Calculated properties

According to r²SCAN, a (100) slab of CaNbIr2Al (I-4m2) (8.3 Å film) has a mean distance to the nearest neighbour of 2.601 Å, a distance between the film's outermost nuclei of 6.194 Å and a shortest distance between two atoms of 2.444 Å.

At the r²SCAN+D3(BJ) level, the point defect Si_In in InGaAlSb3 (P2) (1 in 4) (remark: doubtful) shows a substitution energy of 1.5 eV.

At the GAM level, MoWSi6C8 (Amm2) shows a calculated band gap of 0.0 eV.

At the r²SCAN level, a neutral Ca interstitial in Ca6Mg2N (Fm-3m) (36-atom cell) shows a largest shift of a host atom of 0.985 Å.

At the PBEsol+SOC level, the point defect Si_O in wurtzite BeO (P63mc) (1 in 24) shows a net spin moment of the cell of 1.999 μB, a largest spin moment on one atom of 0.515 μB and a largest orbital moment on one atom, in size of 0.001 μB.

At the TM level, MgCdSeTe (Cc) shows an electron effective mass of 0.15 m_e.

At the r²SCAN level, ScRhSi3 (Cmmm) shows a lattice constant a of 3.928 Å, a lattice constant b of 21.52 Å and a lattice constant c of 3.908 Å.

At the r²SCAN+SOC level, a neutral Mo vacancy in Mo2Si3C5 (Cm) (30-atom cell, from the pure elements) (remark: doubtful: it includes the strain energy of another functional's geometry) shows a formation energy of 2.3 eV.

According to GGA-PBEsol, the point defect Ba_Y in CaC2-type YC2 (1 in 8) has a density of states within about 0.4 eV of the Fermi level of 0.254 states/eV per atom.

According to HSEsol, Mo substituting for Bi (next to 4 Se and 2 Te) in Bi3TeSe3 (P21/m) (1 in 12) has a net spin moment of the cell of 3.79 μB and a largest spin moment on one atom of 2.566 μB.

At the vdW-DF3-opt2 level, the point defect Cd_Ag in CaAgZnSi2 (I-4m2) (1 in 5) shows a density of states within about 0.4 eV of the Fermi level of 0.193 states/eV per atom.

At the MACE-MPA-0+D3(BJ) (machine-learned potential) level, CaB2SiO6 (R-3) shows a formation energy of -2.9 eV/atom.

According to MGGAC, a film, in (001) orientation, of Ti2Nb (about 13 Å thick, with Hf for the outermost Ti) has a work function of 3.4 eV.

According to HSE, hexagonal perovskite BaNiO3 has a shear modulus (Hill average) of 24.67 GPa, a Young's modulus (Hill average) of 68.20 GPa, an elastic constant C11 of 167.0 GPa, an elastic constant C12 of 64.46 GPa, an elastic constant C13 of 33.09 GPa and an elastic constant C33 of 286.2 GPa.

At the r²SCAN+rVV10 level, the point defect W_Ge in chalcopyrite-type ZnGeP2 (1 in 10) shows a substitution energy of 2.0 eV.

According to HSE, the point defect V_Br^0 in a sheet of YBr3 (32-atom cell) (remark: doubtful: the cell's symmetry or starting geometry may have kept it from a lower structure) has an ionization potential of 3.4 eV.

According to r²SCAN+rVV10, Fe substituting for Ti (12-fold site) in Ti5Se4 (I4/m) (1 in 15) has a density of states within about 0.4 eV of the Fermi level of 0.653 states/eV per atom, a spin polarisation near the Fermi level of -0.83 %, a net spin moment of the cell of 1.81 μB and a largest spin moment on one atom of 2.614 μB.

According to r²SCAN, Ca2V3O8 (C2/m) has a formation energy of -2.9 eV/atom.

At the rMS-RPBEl level, a (010) slab of Mg5Rh6Sn (Cmmm) (19.7 Å film) shows a work function of 4.2 eV.

At the HSE level, BaSiF6 (Fm-3m) shows a calculated smallest direct gap of 9.043 eV.

According to r²SCAN, a (100) slab of ScHfTi2Sb2 (I4mm) (5.9 Å film) has a density of states within about 0.2 eV of the Fermi level of 1.466 states/eV per atom.

At the HSE level, Co5Cu2 (C2/m) (remark: doubtful: the run may have ended in a false, metastable or unconverged electronic or spin state) shows a spin polarisation near the Fermi level of -21.15 %.

At the r²SCAN level, Zr3InN2 (P63/mmc) shows a lattice constant a of 3.257 Å and a lattice constant c of 20.38 Å.

According to r²SCAN+SOC, the point defect Nb_V (site 1 of 3) in V5Mo (P-3m1) (1 in 30) has a density of states within about 0.4 eV of the Fermi level of 1.340 states/eV per atom.